DFT results

We ran r2SCAN on potassium thallium indium fluoride (KTl2InF4) (Pm) and found that its mean distance from Tl to its 4 nearest neighbours is 2.583 Å and its mean distance from In to its 4 nearest neighbours is 2.394 Å.